Crystal; Space group; Theory; Result
C26H34O8; P1; r2SCAN+rVV10; "⟨V_Bader⟩(C) 7.6 Å³; ⟨V_Bader⟩(H) 6.1 Å³; ⟨V_Bader⟩(O) 16.7 Å³"
La8P3S5; R-3m; r2SCAN+rVV10; "⟨V_Bader⟩(La) 22.5 Å³; ⟨V_Bader⟩(P) 31.3 Å³; ⟨V_Bader⟩(S) 29.0 Å³"